{"compound": "zircon-type dysprosium chromate(V)", "method": "r²SCAN+U", "remark": "4f levels left out", "computed least direct gap [eV]": 0.62}